Task: estimate the DFT (r2SCAN) result for Al3BN4 [Cm, monoclinic].
Answer: energy of formation -1.31 eV/atom

Task: estimate the r2SCAN+rVV10 result for a random solid solution of (BixIn1−x)2Se3 (x = 0.75) [R-3m, rhombohedral].
Answer: energy of formation -0.49 eV/atom

Q: What does DFT (r2SCAN) give for a random alloy of Ba0.938Ru0.062O [Fm-3m]?
A: The energy of formation is -2.56 eV/atom.

Q: What does DFT (r2SCAN) give for a random alloy of Hf0.938Cr0.062O2 [P21/c]?
A: The energy of formation is -3.67 eV/atom.

Task: estimate the DFT (r2SCAN) result for a random solid solution of MoCrB [I4/mcm, tetragonal].
Answer: energy of formation -0.21 eV/atom

Task: estimate the DFT (r2SCAN) result for a random solid solution of Ni1−xRhx (x = 0.254) [Fm-3m, cubic].
Answer: energy of formation 0.02 eV/atom

Q: What does DFT (r2SCAN) give for Ni2VGa [Fm-3m]?
A: The energy of formation is -0.30 eV/atom.

Task: estimate the r2SCAN+rVV10 result for Ag2Br8InPb [P2/m, monoclinic].
Answer: energy of formation -0.70 eV/atom

Task: estimate the r2SCAN+rVV10 result for a random alloy of Hf0.259Zr0.741Se2 [P-3m1].
Answer: energy of formation -1.56 eV/atom

Q: What does r2SCAN+U give for a random solid solution of (FexGa1−x)2O3 (x = 0.875) [R-3c, rhombohedral]?
A: The energy of formation is -1.75 eV/atom.

Q: What does DFT (r2SCAN) give for a random solid solution of AgGa(S1−xSex)2 (x = 0.104) [I-42d, tetragonal]?
A: The energy of formation is -0.62 eV/atom.

Task: estimate the DFT (r2SCAN) result for ordered Cd0.125Zn0.875Se [F-43m, cubic].
Answer: energy of formation -0.83 eV/atom